Calculated properties

When Ca8Fe3N8 (C2/m) is calculated with HSE, the calculated energy gap is 0.00 eV. When Cs2CaCdI6 (P-3m1) is calculated with HSE, the calculated energy gap is 3.23 eV. Measurements on Li2CoSnS4 (Pc) find a band gap of 2.42 eV (monoclinic). We ran HSE on Li2CoSnS4 (Pc) and found that its calculated energy gap is 3.03 eV. When La2Sc2Ge2C (I4/mmm) is calculated with HSE, the calculated energy gap is 0.00 eV. When Np2H2I3Cl (P3m1) is calculated with r2SCAN+rVV10, the calculated energy gap is 1.34 eV. When Ba4MnAs4 (P42/nmc) is calculated with HSE, the calculated energy gap is 0.00 eV. We ran r²SCAN on Sc6BiAs3P2 (C2/m) and found that its calculated energy gap is 0.00 eV. We ran HSE on MgCu2P4 (Fddd) and found that its calculated energy gap is 0.67 eV. When C14H17N3O4 (P-1) is calculated with HSE, the calculated energy gap is 3.09 eV. When Cs5H3At2 (C2/m) is calculated with HSE, the calculated energy gap is 3.66 eV. We ran HSE on CeNiBeSi2 (I-4m2) and found that its calculated energy gap is 0.00 eV. We ran HSE on ZnFeO3 (P-1) and found that its calculated energy gap is 1.94 eV. We ran GW (G0W0 from r2SCAN) on actinium oxybromide (P4/nmm) and found that its calculated energy gap is 6.39 eV. We ran HSE on Ag3PdCl6F2 (C2/m) and found that its calculated energy gap is 0.18 eV. We ran r²SCAN on Sr2Pt3Si5 (Ibam) and found that its calculated energy gap is 0.00 eV. When RhPd4Ag (Fddd) is calculated with r²SCAN, the calculated energy gap is 0.00 eV.